| Compound | Case | Method | Remark | Result |
|---|---|---|---|---|
| amorphous ternary oxide containing indium and gallium in a mole ratio of 1 to 5 | O atom (bonded to 3 Ga; 3.12 Å from the defect) at an O vacancy (charge 0; the missing O was bonded to 3 Ga; nearest metals Ga at 1.5 Å, Ga at 1.6 Å, Ga at 2.1 Å, Ga at 3.3 Å and Ga at 3.4 Å) | LAK on r²SCAN geometries | such values missed their lab check; a learned potential made the glass | NQCC C_Q for ¹⁷O 5.31 MHz |
| amorphous ternary oxide containing gallium and zinc in a mole ratio of 2 to 1 | Ga atom (bonded to 4 O; 2.53 Å from the defect) at an O vacancy holding two H (charge +2; as one H on metal and a hydroxyl; the missing O was bonded to 2 Ga and 2 Zn; nearest metals Ga at 1.9 Å, Zn at 1.9 Å, Ga at 2.4 Å, Zn at 2.5 Å and Zn at 3.3 Å) | r2SCAN meta-GGA | such values missed their lab check; a learned potential made the glass | C_Q(⁷¹Ga) -12.4 MHz; asymmetry parameter η of the electric field gradient tensor 0.82 |